Simulation summary

With TASK, we obtain for an O vacancy next to 2 substitutional N on 2 neighboring O sites, near the interface of amorphous SiO₂ on amorphous InGaZnO₄ (in the amorphous InGaZnO₄, 6.4 Å away from interface 1) (remark: one site in one model; a metastable level in HSE06; the glass itself may hold the carrier; a nearby site is lower; a lower state of another sort isn't counted; includes a wider rearrangement of the stack; the same calculation in HSE06 missed its lab check) an ε(+3/+2) − E_VBM, a-InGaZnO₄ of 0.82 eV.
With HISS, we obtain for near-interface C_O plus H in an a-HfO₂/a-InGaZnO₄ stack (in the amorphous InGaZnO₄, 3.7 Å away from interface 2) (remark: one site in one model; a metastable level in HSE06; includes a wider rearrangement of the stack; the same calculation in HSE06 missed its lab check) an ε(+4/+3) − E_VBM, a-InGaZnO₄ of 2.15 eV.
Calculations on missing Al atom near the interface of amorphous Al₂O₃ with amorphous InGaZnO₄ (in the amorphous Al₂O₃, 1.8 Å away from interface 1) with HISS (remark: one site in one model; includes a wider rearrangement of the stack; the same calculation in HSE06 missed its lab check) yield an ε(-1/-3) − E_VBM, a-InGaZnO₄ of 1.83 eV.